Calculated properties

ScBr<sub>2</sub>Cl (P1) by evGW@r²SCAN -> calculated band-gap energy 6.94 eV
HfNiSi (I4/mmm) by HSE06 -> calculated band-gap energy 0.00 eV
ordered Sn<sub>1.5</sub>Ge<sub>0.5</sub>O<sub>3</sub> (R3) by DSH -> calculated band-gap energy 4.16 eV
ordered CsPbICl<sub>1.5</sub>Br<sub>0.5</sub> (Amm2) by LDA -> calculated band-gap energy 1.61 eV
Mg<sub>2</sub>CoSn (P6<sub>3</sub>/mmc), +2% uniaxial strain along [11-20], other dimensions held by HSE06 -> calculated band-gap energy 0.00 eV
Cu6InSn (P-6m2) by HSE06 -> calculated band-gap energy 0.00 eV
Ti3Mn (Immm), at 3 GPa by HSE06 -> calculated band-gap energy 0.00 eV
Ni<sub>6</sub>GaAs (P4/mmm) by HSE12s -> calculated band-gap energy 0.00 eV
SrSb2HfO6 (R3) by PBEsol -> calculated band-gap energy 3.14 eV
GeSn<sub>6</sub>C (P3m1), -1.2% biaxial strain in the (0001) plane by PBEsol -> calculated band-gap energy 0.00 eV
SnGe<sub>7</sub>Si<sub>4</sub> (P1), +1.6% biaxial strain in the (001) plane, other dimensions held by HSE06 -> calculated band-gap energy 0.63 eV
MgPd3Cu2 (P-3m1) by HSE06 -> calculated band-gap energy 0.00 eV
Sn<sub>2</sub>PtSSe<sub>5</sub> (P3m1) by r²SCAN+rVV10 -> calculated band-gap energy 0.35 eV
Cs<sub>3</sub>ClBr<sub>2</sub> (P-3m1) by WC -> calculated band-gap energy 4.41 eV
V6CN5 (Amm2), on the lattice of Ta6CN5 by r2SCAN -> calculated band-gap energy 0.00 eV
Ga2GeRb2Si (No. 38) by evGW@r²SCAN -> calculated band-gap energy 0.21 eV
BaSrSi (Pnma) by r²SCANh -> calculated band-gap energy 0.54 eV
Ti<sub>3</sub>InB (Pm-3m) by optPBE-vdW -> calculated band-gap energy 0.00 eV
Li<sub>3</sub>Ti<sub>3</sub>Ir<sub>3</sub>SnSi<sub>2</sub> (Imm2), +1.5% biaxial strain in the (100) plane by HSE06 -> calculated band-gap energy 1.74 eV
NaMoTl2F6 (Fm-3m), +2% biaxial strain in the (111) plane by evGW@r²SCAN -> calculated band-gap energy 4.47 eV
rhombohedral BaTiO3 (R3m), -0.8% biaxial strain in the (11-20) plane by HISS -> calculated band-gap energy 4.55 eV; vs experiment: unstrained BaTiO3 (P4mm): band gap 3.3 eV
Li6PO5I (F-43m) by PBEsol -> calculated band-gap energy 5.23 eV
ordered Cd<sub>0.25</sub>Hg<sub>0.75</sub>Te<sub>0.5</sub>Se<sub>0.5</sub> (C2) by LDA -> calculated band-gap energy 0.00 eV
WSTe (P-3m1), +1.6% biaxial strain in the (0001) plane by r²SCAN+D3(BJ) -> calculated band-gap energy 0.39 eV